Al(CH2CHCH2)(CH3)2 adsorbed on Al-terminated Ni2Al3(10-11) | RPBE//rev-vdW-DF2 (remark: the same calculation in rev-vdW-DF2 missed its lab check) | adsorption energy ΔE_ads (exothermic negative) -1.09 eV | E_form (ref. Al(s), CH₄(g), H₂(g)) 3.94 eV
α-cristobalite SiO2(101) with 4.9 single silanols per nm², band of the O-H stretch of weakly hydrogen-bonded OH bonded to Si (the lower in wavenumber of 2 such; one mode per cell) at the reacting site after the step O-Hf(C5H5)(OH)2* + H2O → O-Hf(OH)3* + CpH (earlier: HfCp(NMe2)3 binds at O-H and loses NMe2 as HNMe2, then H2O replaces the grafted group's NMe2 with OH, releasing HNMe2 (twice)), 1.6 nm² cell | GGA-PBEsol (remark: not checked against measurements; the product may have lower forms; rough, from few k-points) | total in-plane IR intensity per cell (both components added) 570 km/mol
amorphous GeSe2, reaction Se-Se + HCl → Se-Cl + H-Se of one molecule with one Se-Se bond, at one 2.44 Å bond picked as typical, with the attacked Se bonded to 1 Ge and 1 Se, and the leaving Se to 1 Ge and 1 Se at an angle of 93° to the bond, with the molecule beside it, before it reacts | r2SCAN+rVV10 (remark: a learned potential made the glass) | r(Se_attacked···Se_leaving) 2.44 Å | distance between the attacked Se and the Cl of the molecule 4.98 Å | distance between the Cl of the molecule and the transferred H 1.31 Å | interatomic distance between the departing Se and the migrating H 2.40 Å
monocation [Hf(C₃H₂O₄)(OH)(H₂O)₅]⁺ in water solution, square antiprismatic, singlet, ligand bound by 2 carboxyl O; ligand, in any protonation state: malonate | B3LYP-D4/C-PCM with no outer waters | largest harmonic wavenumber 3841 cm-1
AlEt3 adsorbed on bare AlN(10-10), coverage 1.08 per nm², reacted: split into AlC4H10 (on Al and N) and C2H5 (on Al), 1 Al-C bond opened | ωB97M-V//r2SCAN+rVV10 (remark: not checked against measurements; counts from the monomer, though the vapour can be largely dimers; other products may be lower) | energy of reactive adsorption from the gas phase, negative for exothermic adsorption -4.15 eV
single Cs atom on freestanding 1T-HfS₂ monolayer with two S vacancies at nearest sites on opposite faces, at the saddle point for penetration through the sheet | r2SCAN+rVV10 | atom-to-midplane distance of the sheet 0.04 Å | Cs Bader charge 0.73 e | Hirshfeld atomic spin moment, Cs 0.01 μB | total magnetisation 1 μB | nearest-neighbor Cs–S distance 3.07 Å | nearest-neighbor Cs–Hf distance 3.20 Å
elemental silver in Fm3̄m, interstitial hydrogen next to the vacancy (Hᵢ–V_{Ag}) | r2SCAN + defect scattering theory | dilute-limit defect resistivity per at.% 3.98 μΩ cm per at.%
a-In–Ga–Zn–O with cation ratio In:Ga:Zn = 3:1:1, O atom (bonded to 3 In and 1 Zn at 1.98 to 2.22 Å), undefected host, quenched structure no. 8 | r²SCAN (remark: such values missed their lab check; a learned potential made the glass; the sign means little, as η is near 1) | oxygen-17 quadrupolar coupling C_Q -0.91 MHz | EFG asymmetry parameter η 0.94
β-Si₃N₄(0001) (6.0 NH₂/nm², 6.0 NH/nm²), Mo atom (in a molecule with no bond to the surface; bonded to 4 N) of intact adsorbed Mo(NtBu)2(NMe2)2, θ = 0.67 nm⁻² | HSE06 ΔSCF on r2SCAN+rVV10 geometries (remark: its lab check passed, but had no case like this; its calibration, in a metal, may not carry over; less sure for a transition metal in a compound) | binding energy Eb of the molybdenum 3d5/2 level with respect to the vacuum level of the surface without adsorbates (calibrated to one measured line) 235.25 eV
the reaction Cu(hfac)(cod)* → Cu(CF3C(O)CC(CF3)O)(cod)* + H* on Al-terminated θ-CuAl2(001) precovered with 13.7 H per nm², 1.83 nm² cell, cod: 1,5-cyclooctadiene, hfac: hexafluoroacetylacetonate | harmonic transition-state theory on rev-vdW-DF2 (remark: this method missed its lab check on clean surfaces' barriers; the surface itself rearranges; the layer rearranges into a higher form than its reference, and a lower one may exist; may include a further rebuilding of the surface; may be too fast, as any rise to the separated fragments isn't counted) | log10 of the reactive sticking probability at 300 °C, assuming no blocking by the layer -5.2
amorphous In-Ga-Zn oxide (In:Ga:Zn = 2:1:3), O atom (bonded to 2 In and 2 Zn; 3.59 Å from the defect) at interstitial H (charge +1; as a hydroxyl; nearest metals Zn at 2.4 Å, Ga at 2.4 Å, In at 2.4 Å, Zn at 2.6 Å and In at 2.7 Å) | r²SCAN (remark: not checked against measurements; a learned potential made the glass; includes a lasting rearrangement of the glass; without the cell's charged background, about 0.2 eV higher per unit of positive charge; with the core hole its sign may differ) | initial-state chemical shift of the O 1s binding energy from its mean in the defect-free film 0.15 eV | initial-state O 1s core-level binding energy shift relative to the same atom in the defect-free structure 0.38 eV
Ta(110) + 7.3 F nm⁻² (terrace), etch step *TaOF + *F → TaOF2(g) (the Ta is an adatom, and takes F from the terrace), 1.23 nm² supercell | r2SCAN+rVV10 | zero-point vibrational energy correction to the activation barrier -0.02 eV
elementary reaction SiCl₄* → SiCl₃* + Cl* on the Si-terminated (111) surface of C54-phase TiSi₂ at a preadsorbed F coverage of 13.2 nm⁻², supercell area of 1.36 nm² | harmonic transition-state theory on RPBE//rev-vdW-DF2 (remark: the layer has a lower arrangement that the search missed; the barrier may be too high, as the path starts above the reactants' lowest state; the surface itself rearranges; counts from the reactant's rearranged layer; the top may be too high, as its layer is in a higher form than the reactant's; the search may have missed a lower arrangement of the layer; may include a further rebuilding of the surface; the layer is metastable; may be too fast, as any rise to the separated fragments isn't counted) | log10 of the reactive sticking probability at 300 °C, assuming no blocking by the layer -38.4
Zn_5 on unpassivated Ge(100) p(2×2) (buckled-dimer reconstruction), most stable cluster geometry obtained, surface reaction not included | r2SCAN+rVV10 (remark: this method missed its lab check; may include a change of the surface itself) | adatom detachment energy (one atom, final state an isolated adatom) 0.64 eV
ScAl in Pm3̄m, cadmium diffusing by the vacancy mechanism, substitutional on the Al site, paired with V_Al | PBEsol on r2SCAN geometries (remark: the same calculation in r2SCAN missed its lab check; the whole cell distorts, so it may depend on the cell's size; an upper bound) | Ea for diffusion at constant cv 2.61 eV
amorphous In-Ga-Zn oxide (In:Ga:Zn = 2:1:2), Zn atom (bonded to 4 O; 3.23 Å from the defect) at an O vacancy (charge +2; the missing O was bonded to 2 In and 1 Zn; nearest metals In at 2.3 Å, Zn at 2.6 Å, Zn at 2.8 Å, In at 2.9 Å and Zn at 3.2 Å) | HSE06 on r2SCAN geometries (remark: such values missed their lab check; a learned potential made the glass) | ⁶⁷Zn NQCC (C_Q) -20.6 MHz
the gas-phase oxidative addition MoCl4 + H2S → MoH(SH)Cl4 | ωB97M-V//ωB97X-D3(BJ) (remark: this method missed its lab check on activation energies) | enthalpy of activation at 298 K (triplet pathway, from separated reactants) 241.2 kJ mol⁻¹
Y-on-Al substitutional defect near the amorphous Al₂O₃/amorphous InGa₃Zn₂O₈ heterointerface, interface 1, depth 0.2 Å into a-InGa₃Zn₂O₈, 5 oxygen neighbors | HSE (remark: one site in one model; shallow levels aren't counted) | only stable charge state within the gap of amorphous InGa₃Zn₂O₈ 0.00 e
amorphous In-Ga oxide (In:Ga = 1:1), In atom (bonded to 6 O; 3.52 Å from the defect) at an O vacancy holding two H (charge +2; as one H on metal and a hydroxyl; the missing O was bonded to 3 In and 1 Ga; nearest metals In at 2.0 Å, In at 2.2 Å, Ga at 2.4 Å, In at 2.8 Å and In at 3.8 Å) | LAK on r2SCAN geometries (remark: such values missed their lab check, which had only other elements; a learned potential made the glass) | C_Q(¹¹⁵In) -97 MHz
cubic diamond (carbon), silicon–vacancy pair (Si_{C}–V_{C}), charge 0, spin 1, about D3d symmetry, nucleus: C with 4 C at 1.54 to 1.56 Å, 1.54 Å from the atom with the most spin, mean of 6 alike | PBEsol on HSE06 geometries | ¹³C isotropic hyperfine parameter a_iso -2.70 MHz | ¹³C anisotropic hyperfine parameter b (A∥ = a + 2b) 0.47 MHz | site spin magnetisation (Voronoi-cell integration) 0.003 electrons
a-In–Ga–Zn–O with cation ratio In:Ga:Zn = 1:2:1, O atom (bonded to 1 In, 1 Ga and 1 Zn; 2.85 Å from the defect) at an O vacancy holding two H (charge +2; as one H on metal and a hydroxyl; the missing O was bonded to 2 In, 1 Ga and 1 Zn; nearest metals Zn at 2.0 Å, In at 2.2 Å, In at 2.3 Å, Ga at 2.5 Å and In at 3.4 Å) | r²SCAN (remark: not checked against measurements; a learned potential made the glass; without the cell's charged background, about 0.2 eV higher per unit of positive charge; with the core hole its sign may differ) | initial-state chemical shift of the O 1s binding energy from its mean in the defect-free film -0.16 eV | initial-state O 1s core-level binding energy shift relative to the same atom in the defect-free structure 0.30 eV
tantalum mononitride in P6̄2m, ε structure, uniaxial tensile stress in the [0001] direction | r²SCAN (remark: this method missed its lab check; in r2SCAN an instability sets in before the peak) | ideal tensile strength (first maximum of the true stress) 79.5 GPa | ratio of theoretical strength to Young's modulus (σth/E) 0.129
Si/Sn co-substituted Pca2₁ ZrO₂ (Si on 3.12% of cation sites, Sn on 3.12% of cation sites), cell relaxed to zero stress, single Zr₃₀SiSnO₆₄ SQS, all units switched together through Pbcm, oxygen penetrating the cation planes | DFT-LDA (remark: not checked against measurements) | energy barrier to polarisation reversal, ΔEb 137.0 meV per formula unit | E_reversed − E_initial (dopants fixed in place) 3.5 meV per formula unit | spontaneous polarisation along c, taken as half the switched charge 78.3 μC/cm2
clean In₀.₅Ga₀.₅As(110), surface As atom (bonded to Ga, and to O and Ru of the adsorbate; 1.5 Å above the adsorbate-free surface's top heavy atom) beside intact adsorbed RuO4, θ = 0.69 nm⁻² | r2SCAN ΔSCF on r2SCAN+rVV10 geometries (remark: its lab check passed, but had no case like this; the alloy is an ordered stand-in; its calibration, in a metal, may not carry over; a bond of the surface opens; less sure, as electrons probably drifted into a level that the hole pulls down) | binding energy Eb of the arsenic 3d5/2 level with respect to the vacuum level of the surface without adsorbates (calibrated to one measured line) 46.75 eV